cubic SnRhMgSc (F4̄3m, #216) by r2SCAN meta-GGA => modulus of elasticity in shear 37 GPa, E 100 GPa
hexagonal Mo₃MgBaO₈ (P6₃mc, #186) by r2SCAN meta-GGA => modulus of elasticity in shear 47 GPa, E 121 GPa
rhombohedral TiSc₂B₄O (R3̄m, #166) by r2SCAN meta-GGA => modulus of elasticity in shear 196 GPa, E 450 GPa
tetragonal SnPbSe₄ (P4₁22, #91) by r2SCAN meta-GGA => modulus of elasticity in shear 18 GPa, E 46 GPa
trigonal PtOsLi (P3m1, #156) by r2SCAN meta-GGA => modulus of elasticity in shear 83 GPa, E 215 GPa
orthorhombic BiInNi₂ZrTh (Fdd2, #43) by r2SCAN meta-GGA => modulus of elasticity in shear 56 GPa, E 142 GPa
cubic BiSn (Fm3̄m, #225) by r2SCAN+rVV10 => modulus of elasticity in shear 25 GPa, E 64 GPa
triclinic W₃Al₆O₁₆ (P1̄, #2) by r2SCAN+U => modulus of elasticity in shear 114 GPa, E 290 GPa
Cu4Ge (I4/m) by r2SCAN meta-GGA => modulus of elasticity in shear 48 GPa, E 130 GPa
Fe3N (I41/amd) by r2SCAN meta-GGA => modulus of elasticity in shear 37 GPa, E 101 GPa [observed: Fe3N (ε, P6322): shear modulus = 78 GPa, Young's modulus = 203 GPa]
triclinic Ti₂Ag₃NaSe₆ (P1, #1) by r2SCAN+rVV10 => modulus of elasticity in shear 16 GPa, E 44 GPa
tetragonal CuLaGe₃ (I4mm, #107) by r2SCAN meta-GGA => modulus of elasticity in shear 33 GPa, E 88 GPa